Computed values

We ran PET-OMAD-S (machine-learned potential) on Cd4S2SeTe in R3m, rhombohedral (+1.5% strain along [1-100], no Poisson relaxation) and found that its energy difference ΔE with respect to the unstrained lattice is 1.389 meV per atom and its applied uniaxial stress (σ > 0 for tension) is 1.081 GPa.